First-principles data

Formula	Symmetry	Method	ΔE_mix vs. F-43m TiRuAl2 and F-43m HfRuAl2 [meV atom⁻¹]
Hf2TiRu3Al6	No. 44	LDA	-0.929